the alpha-Ti (10$\bar{1}$0) surface in P6$_{3}$/mmc (10.1 Å film) was studied in MEAM (force field), where its surface energy equals 2.30 J/m2. Experiment gives Ti (P63/mmc) a mean surface energy of 1.7 J/m².
the Mg$_{3}$SSe$_{2}$ (10$\bar{1}$0) surface in P$\bar{3}$m1 (13.1 Å film) was studied in DFT-PBEsol, where its surface energy equals 1.11 J/m2.
Within rVV10, Ga$_{4}$Se$_{3}$S in Cm is found to have a hole mass (harmonic mean over directions) of 0.187 m_e.
MgZrTiO$_{5}$ in Amm2 was studied in DFT-PBEsol, where its formation energy equals -3.20 eV/atom.